Crystal, Symmetry, Case, Functional, Remark, Result
Ga₂Pb₃O₆, "I4/mmm, #139", -, r²SCAN, doubtful, hole mass (harmonic mean over directions) 0.908 m_e
Ag₂CaSeTe, "P3m1, #156", -, TASK, -, hole mass (harmonic mean over directions) 0.439 m_e
B6P, R-3m, at 10 GPa, GGA-PBEsol, -, hole mass (harmonic mean over directions) 0.728 m_e
K2TaSBr5, I4mm, -, r2SCAN+rVV10, doubtful, hole mass (harmonic mean over directions) 1.103 m_e
TiZrHfMg₃N₆, "C2, #5", -, LDA, -, hole mass (harmonic mean over directions) 0.449 m_e
AlInBeSe₄, "I-4, #82", -, LDA, -, hole mass (harmonic mean over directions) 0.330 m_e
HgMgC₄N₄S₄, "I-4, #82", -, r²SCAN, doubtful, hole mass (harmonic mean over directions) 3.063 m_e
Zn₃BeSeTe₂S, "Pmm2, #25", -, optB88-vdW, -, hole mass (harmonic mean over directions) 0.251 m_e; energy of mixing from BeZn3SeTe3 and BeZn3SeS3 in the Pmm2 structure 34.31 meV/atom